Simulation summary

crystal & symmetry & functional & remark & result \\
\hline
FrAs4O6Cl & P6/mmm, hexagonal & r2SCAN+rVV10 & - & quadrupole coupling size (Cl) 0.051 MHz; highest NQR line (Cl) 0.025 MHz \\
UMn5P3 & Pnma & r²SCAN & - & elastic constant (C11) 187 GPa; elastic constant (C12) 65.1 GPa; elastic constant (C13) 34.1 GPa; elastic constant (C22) 186 GPa; elastic constant (C23) 64.9 GPa; elastic constant (C33) 212 GPa \\
Pu3K4SbS8 & R-3m, rhombohedral & r2SCAN+rVV10 & - & nearest neighbours (Sb–S) 2.79 Å; nearest neighbours (Pu–S) 2.81 Å; nearest neighbours (K–S) 3.18 Å \\
ordered Cs0.5Rb0.5SrBi & P4mm, tetragonal & r2SCAN+rVV10 shifted to the HSE06 gap & - & refractive index at 589 nm (across c) 3.22; refractive index at 589 nm (along c) 3.46 \\
AuFeY2 & P4/mmm, tetragonal & r²SCAN & - & states at Fermi level with spin-orbit coupling 0.80 per eV per atom \\
C12H17N3O2 & P-1, triclinic & r2SCAN+rVV10 & - & energy above hull 141 meV/atom; cohesive energy 4.70 eV/atom; density 1.30 g/cm³ \\
Sr4N2BrCl & P2/m & r²SCAN & - & mean Bader basin volume (Sr) 19.1 Å³; mean Bader basin volume (N) 22.9 Å³; mean Bader basin volume (Br) 35.8 Å³; mean Bader basin volume (Cl) 32.4 Å³ \\
double perovskite RuDySr2O6 & - & r2SCAN shifted to the HSE06 gap & 4f levels left out & calculated onset above band gap 0.52 eV; onset of direct absorption at 10 per μm 3.07 eV; direct absorption at 589 nm 0.00 per μm; efficiency of an ideal solar cell 0.5 μm thick by direct absorption 5.7 % \\